{"formula": "InGaZnO4 (amorphous, low density, 5.24 g/cm³)", "case": "O atom (bonded to 1 In and 2 Ga; 2.81 Å from the defect) at an O vacancy holding one H (charge -1; as H on metal; the missing O was bonded to 2 Ga and 1 Zn; nearest metals Ga at 1.8 Å, Ga at 1.9 Å, Zn at 2.4 Å, Zn at 3.1 Å and Zn at 3.3 Å)", "xc": "r2SCAN meta-GGA", "remark": "such values missed their lab check; a learned potential made the glass; metals trap two of the electrons, and in HSE06 such forms are almost never as stable as charge +1", "¹⁷O C_Q [MHz]": 6.92, "ηQ": 0.56}